Calculated properties

Task: estimate the transition-state theory on r2SCAN+rVV10 result for a single Cu adatom on Al(111) with Ag in a quarter of its top layer (remark: not checked against measurements; the added element's arrangement is assumed; the prefactor is assumed, and may be tenfold off).
Answer: per-path rate constant for adatom exchange with a surface atom at 25 °C 15000 s⁻¹, per-path rate constant for adatom exchange with a surface atom at 100 °C 680000 s⁻¹, per-path rate constant for adatom exchange with a surface atom at 250 °C 5.3e+07 s⁻¹ and per-path rate constant for adatom exchange with a surface atom at 400 °C 6e+08 s⁻¹

Q: What does transition-state theory on RPBE with r2SCAN+rVV10's prefactor give for a Rh adatom on Au(100) (remark: the same calculation in r2SCAN+rVV10 missed its lab check on barriers; the adatom is metastable, as it's lower once it enters or rearranges the surface; functionals disagree on its spin; the prefactor is assumed, and may be tenfold off)?
A: The per-path rate constant for adatom exchange with a surface atom at 25 °C is 2.4e+09 s⁻¹, the per-path rate constant for adatom exchange with a surface atom at 100 °C is 1.1e+10 s⁻¹, the per-path rate constant for adatom exchange with a surface atom at 250 °C is 5.6e+10 s⁻¹ and the per-path rate constant for adatom exchange with a surface atom at 400 °C is 1.4e+11 s⁻¹.

Q: What does transition-state theory on r2SCAN+rVV10 give for one Pt adatom on the Cu(110) surface biaxially compressed by 3% (remark: not checked against measurements; the adatom is metastable, as it's lower once it enters or rearranges the surface; the prefactor is assumed, and may be tenfold off; only a scale, as the barrier is under 3 kT)?
A: The per-path rate constant for adatom exchange with a surface atom at 400 °C is 1.1e+11 s⁻¹.